Calculated properties

Calculations on B at the Σ9 (221)[1-10] symmetric tilt grain boundary in fcc Rh (1.15 solute atoms per nm²) with PBEsol (remark: the same calculation in r2SCAN missed its lab check) yield a most negative segregation energy among the sites, from the most stable site in bulk Rh (negative = attractive) of -1.26 eV.